| Compound | System | Functional | Remark | Result |
|---|---|---|---|---|
| amorphous phase of InGaZnO4 (3 K/ps quench) | O atom (bonded to 2 In and 1 Ga; 2.73 Å from the defect) at an O vacancy holding one H (charge +1; as H on metal; the missing O was bonded to 1 In and 2 Ga; nearest metals Ga at 1.5 Å, Ga at 2.0 Å, In at 2.5 Å, In at 3.2 Å and Ga at 3.6 Å) | DFT (r2SCAN) | such values missed their lab check; a learned potential made the glass; includes a lasting rearrangement of the glass | ¹⁷O quadrupole coupling C_Q (eQV_zz/h) 5.27 MHz; electric field gradient asymmetry parameter 0.70 |
| zincite (ZnO) | Si_Zn–V_Zn center, charge +2, spin 1, about Cs symmetry, nucleus: Zn with 4 O at 1.94 to 2.00 Å, 2.0 Å from the atom with the most spin, mean of 2 alike, the lower in isotropic coupling's size of 2 such | PBEsol on HSE06 geometries | the isotropic part lacks core polarization | isotropic hyperfine coupling constant of ⁶⁷Zn -8.10 MHz; axial component (A∥ − A_iso)/2 of the ⁶⁷Zn hyperfine tensor -1.12 MHz |
| baddeleyite-type HfO2 | Si_Hf–N_i center, minimum-energy configuration at every charge state | DFT (r2SCAN) | not checked against measurements | double donor level (2+/+) above E_v 1.50 eV; pressure derivative of the (+2/+1) level position above the valence-band maximum 6 meV/GPa; pressure coefficient of E_C − ε(+2/+1) -1 meV/GPa |
| wurtzite AlN | N_Al, minimum-energy configuration at every charge state | DD-r2SCAN | not checked against measurements | defect relaxation volume for q = 0 -6.0 Å3; biaxial strain coefficient of the formation energy, (001) plane, tensile strain positive, charge state q = 0 65 meV/%; lowest slope of formation energy vs. tensile strain among defect orientations, uniaxial stress along [100], charge 0 -26 meV/%; maximum ∂E_form/∂ε over orientations, uniaxial tension along [100] with lateral relaxation, charge state 0 122 meV/% |